Simulation summary

Ag3NbSe4 (No. 215) by DFT (r2SCAN) -> calculated widest gap near the Fermi level 1.586 eV, calculated gap between filled and empty levels 1.586 eV
ordered InSe0.5S0.5 (No. 6) by PBE+D3(BJ) -> calculated band gap 0.52 eV
Hf3SSe5 (No. 8) by PET-OMat-S+D3(BJ) (machine-learned potential) -> shear modulus (Hill average) 28.11 GPa, Young's modulus (Hill average) 68.06 GPa
HfSnSe4 (No. 164), iodine atom occupying a selenium lattice site (I_Se) (next to 3 Hf), substituted fraction x = 1/16 by PBE+D3(BJ) -> calculated widest gap near the Fermi level 0.365 eV, calculated gap between filled and empty levels 0.000 eV